Task: estimate the r²SCAN+rVV10 result for Ca2SnI6 [P-31m] (at 300 K).
Answer: a-axis lattice thermal conductivity 1.2 W/m-K, κL,b 1.2 W/m-K and lattice thermal conductivity along [001] 0.43 W/m-K